## VNbO$_4$(110) surface in C2/c, 8.8 Å thick film
PBEsol+DMFT results
largest screened d-shell local moment in the paramagnetic phase: 1.944 μ_B
maximum instantaneous local moment of a d shell: 2.154 μ_B

## RuIr$_3$ in Pm$\bar{3}$m, $\mathrm{Co_{Ir}}$, on 1 of 24 sublattice sites
PBEsol+DMFT results
largest screened d-shell local moment in the paramagnetic phase: 0.567 μ_B
maximum instantaneous local moment of a d shell: 1.602 μ_B

## ScTaFe$_4$ in F$\bar{4}$3m, $\mathrm{V_{Ta}}$ (q = 0), calculated in a cell of 24 atoms
PBEsol+DMFT results
largest screened d-shell local moment in the paramagnetic phase: 1.064 μ_B
maximum instantaneous local moment of a d shell: 2.065 μ_B

## Ir$_3$Co$_4$ in Imm2
PBEsol+DMFT results
remark: not the ground state
largest screened d-shell local moment in the paramagnetic phase: 0.698 μ_B
maximum instantaneous local moment of a d shell: 1.599 μ_B
effective mass enhancement: 1.781

## Ni2 Si2 Sm1 in I4/mmm
PBEsol+DMFT results
largest screened d-shell local moment in the paramagnetic phase: 0.081 μ_B
maximum instantaneous local moment of a d shell: 0.993 μ_B
effective mass enhancement: 1.195

## CaMg$_2$MnSe$_4$ in Fmmm, $\mathrm{As_{Se}}$ (next to 1 Ca, 4 Mg and 1 Mn), on 1 of 16 sublattice sites
PBEsol+DMFT results
largest screened d-shell local moment in the paramagnetic phase: 4.799 μ_B
maximum instantaneous local moment of a d shell: 4.819 μ_B

## TiMnIrSn(110) surface in F$\bar{4}$3m, 8.7 Å thick film
PBEsol+DMFT results
largest screened d-shell local moment in the paramagnetic phase: 3.636 μ_B
maximum instantaneous local moment of a d shell: 3.758 μ_B

## Cr$_2$As in P4/nmm
PBEsol+DMFT results
largest screened d-shell local moment in the paramagnetic phase: 3.614 μ_B
maximum instantaneous local moment of a d shell: 3.848 μ_B

## CuSO$_4$(101) surface in P$\bar{4}$2c, 7.9 Å thick film
PBEsol+DMFT results
largest screened d-shell local moment in the paramagnetic phase: 0.911 μ_B
maximum instantaneous local moment of a d shell: 0.963 μ_B

## Cr in Im$\bar{3}$m, $\mathrm{Pt_{Cr}}$, on 1 of 32 sublattice sites
PBEsol+DMFT results
largest screened d-shell local moment in the paramagnetic phase: 0.201 μ_B
maximum instantaneous local moment of a d shell: 1.959 μ_B

## MnCo$_2$Ge in Fm$\bar{3}$m, $\mathrm{Sb_{Co}}$, on 1 of 16 sublattice sites
PBEsol+DMFT results
largest screened d-shell local moment in the paramagnetic phase: 3.439 μ_B
maximum instantaneous local moment of a d shell: 3.612 μ_B

## MoFe$_2$Al(110) surface in Fm$\bar{3}$m, 8.2 Å thick film
PBEsol+DMFT results
remark: not the ground state
largest screened d-shell local moment in the paramagnetic phase: 0.552 μ_B
maximum instantaneous local moment of a d shell: 1.880 μ_B
effective mass enhancement: 1.563

## Fe$_6$Co$_3$Pt$_4$Ni$_3$ in Cmmm
PBEsol+DMFT results
largest screened d-shell local moment in the paramagnetic phase: 2.556 μ_B
maximum instantaneous local moment of a d shell: 2.793 μ_B

## CoPt$_2$Al in I4/mmm, $\mathrm{In_{Al}}$, on 1 of 8 sublattice sites
PBEsol+DMFT results
largest screened d-shell local moment in the paramagnetic phase: 1.632 μ_B
maximum instantaneous local moment of a d shell: 1.873 μ_B

## Co$_4$Ga$_3$Ge in R3
PBEsol+DMFT results
largest screened d-shell local moment in the paramagnetic phase: 0.331 μ_B
maximum instantaneous local moment of a d shell: 1.411 μ_B

## Mn$_6$BGe$_2$ in P$\bar{6}$2m
PBEsol+DMFT results
largest screened d-shell local moment in the paramagnetic phase: 2.876 μ_B
maximum instantaneous local moment of a d shell: 3.198 μ_B

## ScNbGe, (001) film, about 7 Å thick (on the ordered crystal's own axes)
PBEsol+DMFT results
largest screened d-shell local moment in the paramagnetic phase: 0.102 μ_B
maximum instantaneous local moment of a d shell: 1.712 μ_B
effective mass enhancement: 1.039

## Sr$_3$HfNb$_2$O$_9$ in P4/mmm, $\mathrm{V_{Sr}}$ (q = 0) (site 1 of 2), calculated in a cell of 30 atoms
PBEsol+DMFT results
largest screened d-shell local moment in the paramagnetic phase: 0.177 μ_B
maximum instantaneous local moment of a d shell: 1.424 μ_B

## BaCoGa$_6$ in P4/mmm
PBEsol+DMFT results
largest screened d-shell local moment in the paramagnetic phase: 0.278 μ_B
maximum instantaneous local moment of a d shell: 1.377 μ_B

## V$_3$GeO$_8$ in Immm
PBEsol+DMFT results
largest screened d-shell local moment in the paramagnetic phase: 1.012 μ_B
maximum instantaneous local moment of a d shell: 1.540 μ_B

## ZrNbSb in I4/mmm
PBEsol+DMFT results
largest screened d-shell local moment in the paramagnetic phase: 0.083 μ_B
maximum instantaneous local moment of a d shell: 1.698 μ_B
effective mass enhancement: 1.052

## ZrTi2V2N5 in R-3m
PBEsol+DMFT results
largest screened d-shell local moment in the paramagnetic phase: 0.983 μ_B
maximum instantaneous local moment of a d shell: 2.003 μ_B

## MoCo$_2$Ni(100) surface in I$\bar{4}$m2, 3.5 Å thick film
PBEsol+DMFT results
largest screened d-shell local moment in the paramagnetic phase: 1.083 μ_B
maximum instantaneous local moment of a d shell: 1.904 μ_B
effective mass enhancement: 2.202

## IrRhAl4, (010) film, about 7 Å thick (on the ordered crystal's own axes), with Co for the outermost Al
PBEsol+DMFT results
largest screened d-shell local moment in the paramagnetic phase: 1.424 μ_B
maximum instantaneous local moment of a d shell: 1.786 μ_B
effective mass enhancement: 3.979

## Heusler TiCo$_2$Al in Fm$\bar{3}$m, $\mathrm{Pt_{Ti}}$, on 1 of 8 sublattice sites
PBEsol+DMFT results
largest screened d-shell local moment in the paramagnetic phase: 0.416 μ_B
maximum instantaneous local moment of a d shell: 1.584 μ_B

## Ti$_4$NiZn(110) surface in P4/mmm, 4.2 Å thick film
PBEsol+DMFT results
largest screened d-shell local moment in the paramagnetic phase: 0.428 μ_B
maximum instantaneous local moment of a d shell: 1.772 μ_B

## gillardite (H$_6$Cu$_3$NiO$_6$Cl$_2$), $\mathrm{Ar_{i}}$ (q = 0), calculated in a cell of 36 atoms
PBEsol+DMFT results
largest screened d-shell local moment in the paramagnetic phase: 1.878 μ_B
maximum instantaneous local moment of a d shell: 1.911 μ_B

## MnPdTe$_4$, (010) thin film, ~8 Å slab cut parallel to {11-20} of the hexagonal parent structure, with Fe occupying the outermost Mn sites
PBEsol+DMFT results
largest screened d-shell local moment in the paramagnetic phase: 2.878 μ_B
maximum instantaneous local moment of a d shell: 3.162 μ_B

## Ca1 Cl6 Mn1, neutral calcium vacancy defect (v(Ca)) in a sheet, 32-atom cell
PBEsol+DMFT results
largest screened d-shell local moment in the paramagnetic phase: 3.198 μ_B
maximum instantaneous local moment of a d shell: 3.413 μ_B

## CrZn$_6$ in I4/mmm
PBEsol+DMFT results
largest screened d-shell local moment in the paramagnetic phase: 1.218 μ_B
maximum instantaneous local moment of a d shell: 2.305 μ_B

## LiNbO3-type ZnTiO3 in R3c, Cr substituting for Zn, 1 in 8
PBEsol+DMFT results
largest screened d-shell local moment in the paramagnetic phase: 2.873 μ_B
maximum instantaneous local moment of a d shell: 3.021 μ_B

## Cu$_2$MoTe$_4$ in P$\bar{4}$2m
PBEsol+DMFT results
largest screened d-shell local moment in the paramagnetic phase: 0.000 μ_B
maximum instantaneous local moment of a d shell: 1.782 μ_B